DFT results

DFT (LDA) predicts that Cd₃CaF₈ [Pm3̄m] has a mixing energy relative to CaF₂ and CdF₂ in the Fm3̄m structure of 2.677 meV atom⁻¹.